Compound  Space group  observed  Method  Result
tetragonal Nd3S4  I4/mmm, #139  Nd3S4 (I-43d): formation enthalpy -388 kcal/mol, or -2.4 eV/atom (298 K)  r2SCAN  ΔH_f -2.31 eV/atom
hexagonal Hf3Ti2Al3  P63/mcm, #193  -  r2SCAN  largest atomic magnetic moment 0.54 μB; magnetization 0.00 T; abs((N_↑ − N_↓)/(N_↑ + N_↓)) at E_F 0.00 %; energy of the lowest non-ferromagnetic order relative to the ferromagnetic state -4 meV per magnetic atom
tetragonal HgSnAs2  I-42d, #122  -  HSE06+D3  magnetization M 0.00 μB/atom
orthorhombic Hf3ZnO  Cmcm, #63  -  r2SCAN  shear elastic modulus 89 GPa; modulus of elasticity in tension 226 GPa